Simulation summary

At the hybrid DFT (HSE06) level, ZnMgSe2 (R3m, No. 160) (P = 1.5 GPa) shows a theoretical lowest direct bandgap of 2.860 eV.
According to DFT-PBEsol, Pt2MnMg (Cmmm, No. 65) (remark: doubtful: it relaxed to a cell whose proportions differ from the given one's by over 8%) has a theoretical E_gap of 0.00 eV.
At the rev-vdW-DF2 level, Sb2S2Te (R3m) shows a V/N of 26.8 Å³ per atom.
At the DFT-PBEsol level, MgLaNS (P4/mmm) shows a theoretical lowest direct bandgap of 0.201 eV.
According to PET-OMat-S (machine-learned potential), SrMgZnGa2 (I-4m2) (at 3 GPa) has a V/N of 21.2 Å³ per atom.
At the AM05 level, NiO (nickel oxide) (Cmcm, No. 63) shows a largest on-site spin moment of 1.126 μB. In the lab, NiO (Fm-3m) shows an ordered moment of 1.8 μB (for Ni, antiferromagnetic).
According to r2SCAN+D3(BJ), TaFeTeSe2 (Pm, No. 6) (remark: not the ground state) has a net magnetization of 0.59 Bohr magnetons per atom.
According to DFT (r2SCAN), Zn2MgS3 (R3m, No. 160) has a V/N of 20.5 Å³ per atom.
At the MACE-MPA-0 (machine-learned potential) level, SnNaAs (R3m, No. 160) (remark: without LO-TO splitting) shows a maximum zone-center phonon frequency (no LO-TO splitting) of 187 1/cm.
According to PET-OMAD-S+D3(BJ) (machine-learned potential), Cd5Se3Te2 (Imm2, No. 44) (+0.8% biaxial strain parallel to (010)) has a wavenumber of the lowest-lying optical phonon at the Brillouin zone centre (negative if imaginary) of 26.53 1/cm.
At the OFR2 level, ZnRh2Hf (P4/mmm, No. 123) shows a density of states N(E) averaged over approximately EF ± 0.2 eV of 0.147 states/eV per atom.
According to DFT (r2SCAN), InAl3Ta2 (Fmmm, No. 69) has a wavenumber of the lowest-lying optical phonon at the Brillouin zone centre (negative if imaginary) of 45.41 1/cm.
At the DFT (r2SCAN) level, InAl2NP2 (Imm2) (+1.5% biaxial strain in the (001) plane) shows a total energy per atom referenced to zero strain of 3.392 meV per atom and a direction-averaged in-plane stress σip (positive for tension) of 1.994 GPa.
According to GAM, WMoRhCu (Pmmm) has a formation energy of 0.22 eV per atom.
According to SevenNet-l3i5 (machine-learned potential), In4BPSb4 (R3m, No. 160) has a bulk modulus K of 37 GPa.
According to r2SCAN-L, CsCl-type GaCo has a density of states N(E) averaged over approximately EF ± 0.2 eV of 0.693 states/eV per atom and a mean carrier speed at the Fermi energy of 2.558 10⁵ m/s.
At the GAM level, Cd6Se2TeS3 (P1, No. 1) shows a hole eff. mass (directional harmonic avg.) of 0.267 m_e.
According to DFT-PBEsol, PtIr3Nd2 (R-3m, No. 166) has a formation energy of -0.79 eV per atom.
According to DFT-PBEsol, ZnNi3Si2 (P6/mmm, No. 191) has a bulk modulus K of 172 GPa.
At the HSEsol level, Ta2WMo (P4mm) shows a V/N of 16.3 Å³ per atom.
At the DFT (r2SCAN) level, VTaC (P31m, No. 157) shows a resistivity ρ at 300 K of 35.2 uOhm cm.
According to HSE12, Ba2HFCl2 (P-4m2, No. 115) (remark: doubtful) has a hole eff. mass (directional harmonic avg.) of 3.716 m_e.
According to DFT-PBEsol, InGaBP3 (P3m1) (+1% biaxial strain in the (0001) plane, other dimensions held) has a total energy per atom referenced to zero strain of 1.971 meV per atom and a direction-averaged in-plane stress σip (positive for tension) of 1.853 GPa.
At the RS-DDH level, VNa3S2Se2 (Cmm2, No. 35) shows a theoretical lowest direct bandgap of 4.673 eV.